First-principles data

* Ni1 O6 Pt1 Sr3 (R-3c, rhombohedral), T/K = 300: r2SCAN+U κ<sub>L</sub> 3.1 W/(m K), lattice contribution to thermal conductivity in the isotopically pure limit 3.2 W/(m K), κ<sub>L</sub> at 100 nm grain size 2.5 W/(m K), lattice contribution to the thermal diffusivity 1.2 mm²/s, constant-volume heat capacity 2.55 MJ/(m³ K), heat-capacity-weighted anharmonic linewidth (% of frequency) 4.4
* Al2 Mg2 Se5 (P-3m1, trigonal), T/K = 300: r2SCAN+rVV10 κ<sub>L</sub> 5.9 W/(m K), lattice contribution to thermal conductivity in the isotopically pure limit 6.2 W/(m K), κ<sub>L</sub> at 100 nm grain size 4.0 W/(m K), lattice contribution to the thermal diffusivity 3.6 mm²/s, constant-volume heat capacity 1.64 MJ/(m³ K), heat-capacity-weighted anharmonic linewidth (% of frequency) 1.9
* Cr1 Pa1 S6 Sr2 (P2<sub>1</sub>/c, monoclinic), T/K = 300: r2SCAN κ<sub>L</sub> 2.4 W/(m K), lattice contribution to thermal conductivity in the isotopically pure limit 2.4 W/(m K), κ<sub>L</sub> at 100 nm grain size 1.6 W/(m K), lattice contribution to the thermal diffusivity 1.5 mm²/s, constant-volume heat capacity 1.64 MJ/(m³ K), heat-capacity-weighted anharmonic linewidth (% of frequency) 2.2
* Ga1 N3 Sr3 (P6<sub>3</sub>/m, hexagonal), T/K = 300: r2SCAN κ<sub>L</sub> 5.2 W/(m K), lattice contribution to thermal conductivity in the isotopically pure limit 5.3 W/(m K), κ<sub>L</sub> at 100 nm grain size 3.2 W/(m K), lattice contribution to the thermal diffusivity 2.8 mm²/s, constant-volume heat capacity 1.85 MJ/(m³ K), heat-capacity-weighted anharmonic linewidth (% of frequency) 2.2
* Ni2 O6 Sn1 Zr1 (R3, rhombohedral), T/K = 600: r2SCAN+U κ<sub>L</sub> 6.1 W/(m K), lattice contribution to thermal conductivity in the isotopically pure limit 6.1 W/(m K), κ<sub>L</sub> at 100 nm grain size 4.2 W/(m K), lattice contribution to the thermal diffusivity 1.8 mm²/s, constant-volume heat capacity 3.44 MJ/(m³ K), heat-capacity-weighted anharmonic linewidth (% of frequency) 3.7
* Be2 Ge1 P4 Si1 (I-4, tetragonal), T/K = 600: r2SCAN κ<sub>L</sub> 33 W/(m K), lattice contribution to thermal conductivity in the isotopically pure limit 35 W/(m K), κ<sub>L</sub> at 100 nm grain size 12 W/(m K), lattice contribution to the thermal diffusivity 15 mm²/s, constant-volume heat capacity 2.26 MJ/(m³ K), heat-capacity-weighted anharmonic linewidth (% of frequency) 0.70
* Sr4Hf3SnO12 (P-1), at 300 K: r2SCAN κ<sub>L</sub> 4.2 W/(m K), lattice contribution to thermal conductivity in the isotopically pure limit 4.3 W/(m K), κ<sub>L</sub> at 100 nm grain size 3.2 W/(m K), lattice contribution to the thermal diffusivity 1.7 mm²/s, constant-volume heat capacity 2.50 MJ/(m³ K), heat-capacity-weighted anharmonic linewidth (% of frequency) 2.6
* indium(III) selenide (In<sub>2</sub>Se<sub>3</sub>) (R-3c, rhombohedral), T/K = 300: r2SCAN+rVV10 κ<sub>L</sub> 2.1 W/(m K), lattice contribution to thermal conductivity in the isotopically pure limit 2.1 W/(m K), κ<sub>L</sub> at 100 nm grain size 1.5 W/(m K), lattice contribution to the thermal diffusivity 1.3 mm²/s, constant-volume heat capacity 1.57 MJ/(m³ K), heat-capacity-weighted anharmonic linewidth (% of frequency) 3.2; vs experimental value: In2Se3 (α): thermal conductivity = 1.05 W/(m K) (300 K)
* At2 C1 Lu2 (P-3m1, trigonal), T/K = 600: r2SCAN+rVV10 κ<sub>L</sub> 1.6 W/(m K), lattice contribution to thermal conductivity in the isotopically pure limit 1.6 W/(m K), κ<sub>L</sub> at 100 nm grain size 1.3 W/(m K), lattice contribution to the thermal diffusivity 1.1 mm²/s, constant-volume heat capacity 1.53 MJ/(m³ K), heat-capacity-weighted anharmonic linewidth (% of frequency) 6.1
* As4 Mg1 (P4<sub>1</sub>2<sub>1</sub>2, tetragonal), T/K = 300: r2SCAN κ<sub>L</sub>,a 3.2 W/(m K), phonon thermal conductivity along b 3.2 W/(m K), phonon thermal conductivity parallel to c 2.4 W/(m K)
* FeAsSe (P21/c), at 600 K: r2SCAN κ<sub>L</sub>,a 12 W/(m K), phonon thermal conductivity along b 12 W/(m K), phonon thermal conductivity parallel to c 12 W/(m K)
* Hf2 N2 S1 (P-3m1, trigonal), T/K = 300: r2SCAN κ<sub>L</sub> 14 W/(m K), lattice contribution to thermal conductivity in the isotopically pure limit 14 W/(m K), κ<sub>L</sub> at 100 nm grain size 8.5 W/(m K), lattice contribution to the thermal diffusivity 6.1 mm²/s, constant-volume heat capacity 2.28 MJ/(m³ K), heat-capacity-weighted anharmonic linewidth (% of frequency) 1.0
* orthorhombic-I zirconia, T/K = 300: r2SCAN κ<sub>L</sub>,a 12 W/(m K), phonon thermal conductivity along b 9.4 W/(m K), phonon thermal conductivity parallel to c 12 W/(m K); vs experimental value: ZrO2 (cubic, Fm-3m): thermal conductivity = 2 W/(m K) (ceramic); ZrO2 (phase not stated): thermal conductivity = 2.1 W/(m K) (ceramic, 298 K)
* In1 La1 O1 P1 (R-3m, rhombohedral), T/K = 600: r2SCAN κ<sub>L</sub>,a 4.7 W/(m K), phonon thermal conductivity along b 4.7 W/(m K), phonon thermal conductivity parallel to c 3.2 W/(m K)
* Ba3 Co1 O9 Sb2 (P6<sub>3</sub>/mmc, hexagonal), T/K = 600: r2SCAN+U κ<sub>L</sub>,a 1.2 W/(m K), phonon thermal conductivity along b 1.2 W/(m K), phonon thermal conductivity parallel to c 1.2 W/(m K)
* Co2 Ni1 O4 Si1 (Cm, monoclinic), T/K = 600: r2SCAN+U κ<sub>L</sub> 3.8 W/(m K), lattice contribution to thermal conductivity in the isotopically pure limit 3.9 W/(m K), κ<sub>L</sub> at 100 nm grain size 3.1 W/(m K), lattice contribution to the thermal diffusivity 1.2 mm²/s, constant-volume heat capacity 3.34 MJ/(m³ K), heat-capacity-weighted anharmonic linewidth (% of frequency) 4.6